First-principles data

Task: estimate the GGA-PBEsol result for tetragonal (P42/nmc) ZrO2 with Sr on 3.12% of the cation sites and compensating vacancies on 1.56% of the O sites (stress-free, one quasi-random Zr31SrO63 cell) (remark: not checked against measurements).
Answer: direction-averaged optical permittivity 5.51

Task: estimate the PBEsol ΔSCF on r²SCAN geometries result for the point defect Zn_Si in alpha-quartz SiO2 [No. 154] (charge -2, atom: Si with 4 O at 1.56 to 1.65 Å, 3.1 Å from the defect) (remark: such values missed their lab check; the frozen core may make Si's shifts 10 to 20% too large).
Answer: ΔE_B(Si 2p) relative to the perfect crystal -2.57 eV

Q: What does rev-vdW-DF2 give for the ALD surface step H2O* + Cl* → HCl* + OH* on the Al-terminated γ-TiAl(110) slab (remark: this method missed its lab check; a lower minimum lies just before the saddle)?
A: The ΔE‡ from the separately adsorbed reactants is 0.50 eV.

Q: What does HSE06 hybrid DFT give for the point defect H_As in AlAs (remark: a charge may not be stable)?
A: The ε(0/1-) − E_v is 1.70 eV, the E_c − ε(0/1-) is 0.39 eV, the ε(1-/2-) − E_v is 1.87 eV and the E_c − ε(1-/2-) is 0.22 eV.

Q: What does PBE0-D3(BJ)//ωB97X-D3(BJ) give for the gas-phase dissociative ionization e⁻ + Hf(MeCp)(NMe2) → Hf(NMe2) + MeCp⁺ + 2 e⁻ (remark: not checked against measurements; a ground state's spin is unsure)?
A: The thermochemical onset at 0 K is 12.00 eV.

Task: estimate the HSE06 ΔSCF on r²SCAN+rVV10 geometries result for a C atom (in C9H24HfN3; bonded to 3 H and C; one of 3 alike) of the adsorbed product of the step O-H* + Hf(NEtMe)4 → O-Hf(NEtMe)3* + HNEtMe on OH/H-terminated Si(100)-(2×1) (one of each per dimer, all OH on the same side of the dimer row) (at a coverage of 0.85/nm²) (remark: not checked against measurements; the product may have lower forms).
Answer: C 1s BE shift referenced to C attached to 3 H and one C in TEMAHf vapor -0.73 eV

Q: What does RPBE ΔSCF on r²SCAN+rVV10 geometries give for a surface Al atom (bonded to 6 Ru and 4 Al, and to Al of the adsorbate; 0.1 Å below the adsorbate-free surface's top heavy atom) beside intact adsorbed AlCl3 on clean RuAl(110) (at a coverage of 1.00/nm²) (remark: its lab check passed, but had no case like this; at best metastable, as a reacted form is lower)?
A: The Al 2p3/2 BE shift from the substrate signal is 0.23 eV.

Q: What does PBE0-D3(BJ)//ωB97X-D3(BJ) give for the gas-phase dissociation MoF5(SMe) → MoF4(SMe) + F (remark: not checked against measurements)?
A: The bond cleavage energy at 0 K is 2.99 eV.